Compound, System, Functional, Remark, Shortest bond from adsorbate N to surface Ti [angstrom]
"BuNH2 adsorbed on TiN(111), with a full layer of O in the places of the next N", "coverage 1.08 per nm², intact", rev-vdW-DF2, an idealized termination; a bond of the surface opens, 2.15